Q: What does r2SCAN+rVV10 give for rhombohedral MnBi2Te4 [R-3m]?
A: The formation energy is -0.3 eV/atom.

Q: What does r2SCAN give for cubic CdLi2Sb [Fm-3m]?
A: The formation energy is -0.4 eV/atom.